Calculated properties

α-MoSi2 [I4/mmm], dilute Mg solute
functional: r²SCAN
remark: it replaces Si; with a chemical potential of -0.55 eV for the replaced atom
heat of solution from its element: 0.94 eV

InGeS3 [C2/m], (100) face, outermost layer S, subsurface S and InGe, from the bulk band edges
functional: HSE
electron affinity: 4.65 eV